First-principles data

crystal & symmetry & functional & remark & result \\
\hline
Ba$_{4}$PoTe$_{3}$ & Pm-3m, #221 & optPBE-vdW & - & energy of formation -1.83 eV per atom \\
CePdBi & P6$_{3}$/mmc, #194 & DFT-r2SCAN & without LO-TO splitting & top optical phonon 162 cm⁻¹ \\
K$_{2}$MgGeSe$_{4}$ & I-42m, #121 & DFT-PBEsol & - & bulk modulus 24 GPa \\
strontium nitride chloride & R-3m, #166 & DFT-r2SCAN & without LO-TO splitting & top optical phonon 393 cm⁻¹ \\